Bi₃InSe₆ (space group No. 36) was studied in r²SCAN shifted to the HSE06 gap with spin–orbit coupling, where its index of refraction for a-polarized light (589 nm) equals 4.32, its index of refraction for b-polarized light (589 nm) equals 4.19 and its refractive index at 589 nm for light polarized along c equals 4.38. Within r²SCAN shifted to the HSE06 gap, La₂ScAlS₆ (space group No. 14) is found to have an index of refraction at 7° to the a-axis for a wavelength of 589 nm of 2.76, a n (λ = 589 nm, E nearly ⊥ ab) of 2.76 and an index of refraction for b-polarized light (589 nm) of 2.80. Within r²SCAN+rVV10 shifted to the HSE06 gap, K₂SnI₂Cl₂ (space group No. 12) is found to have a refractive index nearly perpendicular to (100) at a wavelength of 589 nm of 1.92, a refractive index at 9° from [001] at a wavelength of 589 nm of 2.22 and an index of refraction for b-polarized light (589 nm) of 2.23. NiCr₂S₄ (space group No. 12) was studied in r²SCAN shifted to the HSE06 gap, where its index of refraction for b-polarized light (589 nm) equals 3.48, its refractive index at 56° from [001] at a wavelength of 589 nm equals 3.97 and its index of refraction at 29° to the a-axis for a wavelength of 589 nm equals 4.18. Within r²SCAN shifted to the HSE06 gap, Y₂Bi₂O₇ (space group No. 4) is found to have a n (λ = 589 nm, E nearly ⊥ ab) of 2.29, an index of refraction for b-polarized light (589 nm) of 2.32 and an index of refraction at 3° to the a-axis for a wavelength of 589 nm of 2.43. AgZrO(PO₄) (space group No. 15) was studied in r²SCAN shifted to the HSE06 gap, where its index of refraction for 589 nm light polarized perpendicular to the bc-plane equals 1.81, its index of refraction for b-polarized light (589 nm) equals 1.87 and its refractive index at 589 nm for light polarized along c equals 1.95. Within r²SCAN+U shifted to the HSE06 gap, Ca₂FeTa₂O₈ (space group No. 15) is found to have an index of refraction at 17° to the a-axis for a wavelength of 589 nm of 2.05, an index of refraction for b-polarized light (589 nm) of 2.09 and a refractive index at 19° from [001] at a wavelength of 589 nm of 2.11. Within r²SCAN+rVV10 shifted to the HSE06 gap, SrYCuTe₂Se (space group No. 63) is found to have an index of refraction for a-polarized light (589 nm) of 3.23, an index of refraction for b-polarized light (589 nm) of 3.26 and a refractive index at 589 nm for light polarized along c of 3.12. Within r²SCAN shifted to the HSE06 gap, Ho₃CuSnS₇ (space group No. 173) is found to have a n_o(589 nm) of 2.79 and a refractive index at 589 nm for light polarized along c of 2.76. Ba2V3HP6O22 (space group P-1) was studied in r²SCAN+U shifted to the HSE06 gap, where its refractive index at 17° from [001] at a wavelength of 589 nm equals 1.70, its 589 nm refractive index along an indicatrix axis inclined at 16° to b equals 1.72 and its index of refraction at 13° to the a-axis for a wavelength of 589 nm equals 1.72. BaCaMgBi₂ (space group No. 36) was studied in r²SCAN+rVV10 shifted to the HSE06 gap, where its index of refraction for a-polarized light (589 nm) equals 4.75, its index of refraction for b-polarized light (589 nm) equals 4.43 and its refractive index at 589 nm for light polarized along c equals 4.24. Within r²SCAN+rVV10 shifted to the HSE06 gap, Rb₅O₂Br (space group No. 63) is found to have an index of refraction for a-polarized light (589 nm) of 1.76, an index of refraction for b-polarized light (589 nm) of 2.18 and a refractive index at 589 nm for light polarized along c of 1.93.